First-principles data

[scalar-relativistic r2SCAN] tantalum–mercury neutral-atom pair in isolation, lowest electronic state found: energy of the highest occupied orbital at an internuclear distance of 1 Å = -4.61 eV, energy of the highest occupied orbital at an internuclear distance of 1.1 Å = -4.82 eV, energy of the highest occupied orbital at an internuclear distance of 1.2 Å = -5.04 eV, energy of the highest occupied orbital at an internuclear distance of 1.3 Å = -4.95 eV, energy of the highest occupied orbital at an internuclear distance of 1.4 Å = -4.62 eV, energy of the highest occupied orbital at an internuclear distance of 1.5 Å = -4.35 eV